First-principles data

Pd, slab cut parallel to the (111) plane, thickness ~11 Å, Ni replacing the outermost Pd atoms
functional: DFT (PBEsol)
work function: 4.94 eV